Calculated properties

1. (OH + H)/Si(100)-(2×1) (one pair per dimer, all OH on one side of the row), N atom (in C3HCoNO4; bonded to H, O and Co, and to Si of the surface) of reacted Co(CO)3(NO) (turned into C3HCoNO4 (with H from the slab, on Si)), coverage 0.85 × 10¹⁴ cm⁻²: r²SCAN+rVV10 (remark: the surface is metastable, as it has a lower form; other products may be lower) bonded N–H distance 1.02 Å, bonded N–O distance 1.43 Å, bonded N–Co distance 2.03 Å, adsorbate–substrate bond distance d(N–Si) 1.79 Å, perpendicular height above the outermost heavy atom of the adsorbate-free substrate -0.4 Å
2. clean Ru(0001) surface, N atom (bonded to H and 2 C, and to Ru of the surface) of intact adsorbed HNEt2, coverage 0.99 × 10¹⁴ cm⁻²: r²SCAN+rVV10 bonded N–H distance 1.02 Å, min. N-C bond distance 1.48 Å, N-C bond length (max) 1.49 Å, adsorbate–substrate bond distance d(N–Ru) 2.24 Å, perpendicular height above the outermost heavy atom of the adsorbate-free substrate 2.3 Å
3. cubic gallium phosphide, N_{P}-Hᵢ complex, q = 0, C3v: RPBE at r²SCAN's lattice length of the N–H bond at the defect center in a supercell of 64 lattice sites with single-k-point sampling 1.052 Å
4. amine-functionalized monoclinic HfO₂(001) bearing 3.8 bridging NH₂ and 3.8 bridging OH groups per square nanometer, surface N atom (bonded to 2 H and Hf, and to Cl of the adsorbate; 0.5 Å above the adsorbate-free surface's top heavy atom) beside intact adsorbed Cl2, coverage 0.95 × 10¹⁴ cm⁻²: r²SCAN+rVV10 (remark: the surface is metastable, as it has a lower form; at best metastable, as a reacted form is lower; a bond of the surface opens) bonded N–H distance 1.01 Å, bonded N–Hf distance 2.26 Å, surface–adsorbate N–Cl bond length 2.09 Å
5. hydroxylated bixbyite In₂O₃(111) substrate with 3.4 × 10¹⁴ bridging OH groups/cm², N atom (in H3N2; bonded to 2 H and N, and to In of the surface) of the adsorbed product of the step OH* + N2H4 → NHNH2* + H2O, coverage 0.56 × 10¹⁴ cm⁻²: r²SCAN+rVV10 (remark: the product may have lower forms) bonded N–H distance 1.02 Å, N-N bond distance 1.46 Å, adsorbate–substrate bond distance d(N–In) 2.39 Å, perpendicular height above the outermost heavy atom of the adsorbate-free substrate 0.4 Å
6. β-Si3N4(0001) with 6.0 F and 6.0 NH per nm², surface N atom (bonded to H and Si, and to O of the adsorbate; 1.2 Å below the adsorbate-free surface's top heavy atom) beside adsorbed atomic O, coverage 0.67 per nm²: r²SCAN+rVV10 (remark: a bond of the surface opens) bonded N–H distance 1.01 Å, bonded N–Si distance 1.73 Å, surface–adsorbate N–O bond length 1.44 Å